First-principles data

Formula  Space group  System  Theory  Remark  Result
PbClF(001) [P4/nmm] deposited on KSmS2(0001) [R-3m]  -  -  r²SCAN+rVV10 with HSE06 band edges  4f levels left out  hole barrier from PbClF into KSmS2 -4.20 eV; electron barrier from KSmS2 into PbClF -3.01 eV
Sr5Cd3Sb3F7  P4/nmm  -  r²SCAN+rVV10  -  decomposition energy ΔEd (compound minus competing phases) 35 meV/atom
SiO2(110) [I-42d] deposited on AlInN2(010) [Pmc2_1] [wurtzite (10-10)]  -  -  r²SCAN+rVV10 with HSE06 band edges  -  hole barrier from SiO2 into AlInN2 -2.71 eV; electron barrier from AlInN2 into SiO2 2.60 eV
orthorhombic IrErB4(2 1 1)  Pbam  -  r2SCAN meta-GGA  -  E_vac − EF 4.3 eV
Ti9C7  P-31m  -  r2SCAN meta-GGA  -  formation energy per atom -1.0 eV per atom
W(110) on a tetragonal zirconia-type ZrO2(101) substrate  -  -  r²SCAN+rVV10 with HSE06 band edges  -  electron barrier height 1.67 eV
AlN(10-10) [P6_3mc]/TeO2(101) [P4_12_12] stack  -  -  r²SCAN+rVV10  -  work of separation per unit area 2.24 J/m^2; shortest film–substrate distance 1.74 Å; interfacial dipole energy 0.0580 eV
PtSi on GaSb(110)  -  -  r²SCAN with HSE06 band edges  this method failed a lab check: a barrier's change between two contacts on one III–V crystal; this method failed a lab check: a barrier's change between two nitrides or other such compounds on Si or Ge  electron barrier height 0.397 eV; hole barrier height 0.140 eV
NaCl(100) [Fm-3m]/TlErS2(0001) [R-3m] stack  -  -  r²SCAN+rVV10  -  work of separation per unit area 0.150 J/m^2; shortest film–substrate distance 3.20 Å; interfacial dipole energy -0.187 eV
HoPtAl  P-62m  partner: Mg(0001)  r²SCAN+rVV10  -  adhesion energy per unit area on Mg(0001) calculated with r2SCAN+rVV10 2.02 J/m^2
MgGeN2(010) [Pna2_1] deposited on TiO2(112) [I4_1/amd]  -  -  r²SCAN+rVV10 with HSE06 band edges  -  hole barrier from MgGeN2 into TiO2 0.553 eV; electron barrier from TiO2 into MgGeN2 1.13 eV
MgO2H2(0001) [P-3m1] deposited on RbLaO2(0001) [R-3m]  -  -  r²SCAN+rVV10 with HSE06 band edges  -  hole barrier from MgO2H2 into RbLaO2 -3.69 eV; electron barrier from RbLaO2 into MgO2H2 -1.89 eV
hexagonal BeCsP  P6_3/mmc  -  HSE06 hybrid DFT  -  calculated bandgap energy 1.1 eV
ZnGeN2(010) [Pna2_1]/4H SiC(11-20) stack  -  -  r²SCAN+rVV10  -  work of separation per unit area 4.71 J/m^2; shortest film–substrate distance 1.73 Å; interfacial dipole energy -0.689 eV
P63mc GaN(0001)A on P-3m1 SrMg2N2(0001), fit 2  -  -  r²SCAN+rVV10  -  work of separation per unit area 2.32 J/m^2; shortest film–substrate distance 2.10 Å; interfacial dipole energy 1.28 eV
LiCl(100) [Fm-3m] deposited on BaMg2Bi2(0001) [P-3m1]  -  -  r²SCAN+rVV10 with HSE06 band edges  -  hole barrier from LiCl into BaMg2Bi2 -4.87 eV; electron barrier from BaMg2Bi2 into LiCl 2.45 eV